Computed values

A neutral gallium vacancy defect in famatinite-type In₀.₇₅Ga₀.₂₅As (I4̄2m, #121) (32-atom cell, from the pure elements) was studied in PBEsol, where its E_form equals 3.13 eV. Within PET-OMat-S+D3(BJ) (machine-learned potential), a neutral S vacancy (next to 3 In and 1 Mg) in Mg2TiIn3S8 (R-3m) (28-atom cell, from the pure elements) is found to have an E_form of 2.72 eV.